Computed values

Compound  Space group  System  Functional  Remark  Formation energy [eV]
TaNb3O8  No. 65  neutral Nb vacancy (V_{Nb}) (site 2 of 2), supercell size: 24 atoms, reference: pure elements  DFT (PBE)  doubtful: it includes the strain energy of another functional's geometry  0.83